(+0.5, +0.5)%-strained hexagonal BN with atoms B(-1,-1), B(0,0), B(1,1), N(-1,-1), N(-2,-2) and N(0,0) replaced by C, N(-1,0) by O and B(1,0) by Be | ΔSCF with r2SCAN (spin-purified singlet) | ZPL position: 2.638 eV